[PBE+D3(BJ)] NaLi5CdBr8 (Immm) (remark: doubtful: it includes the strain energy of another functional's geometry): mixing energy relative to Na6CdBr8 and Li6CdBr8 in the Fm-3m structure = 7.484 meV per atom
[SevenNet-l3i5+D3(BJ) (machine-learned potential)] CdLi2Na4Br8 (I4/mmm) (remark: doubtful: the cell and its end members may not have kept one structure): mixing energy relative to Na6CdBr8 and Li6CdBr8 in the Fm-3m structure = 17.54 meV per atom
[HSE03] CdLi3Na3Br8 (C2/m) (remark: doubtful: it includes the strain energy of another functional's geometry): mixing energy relative to Na6CdBr8 and Li6CdBr8 in the Fm-3m structure = 15.46 meV per atom